rhombohedral BiInO3(11-20) (R3c), 8.8 Å film by DFT (LDA) => ionization energy 6.5 eV
rhombohedral VMoMnFeAl (R3m), neutral vanadium antisite on the Al site, 35-atom cell by SCAN+rVV10 => density of states within about 0.4 eV of the Fermi level 0.599 states/eV per atom